Simulation summary

YbPdBi [F-43m], (110) surface, 9.4 Å film | r2SCAN (remark: doubtful) | DOS within ~0.2 eV of EF: 5.096 states/eV per atom
(100) high-temperature La2WO6 surface, 11.0 Å thick layer | HSE06 | theoretical Eg: 4.34 eV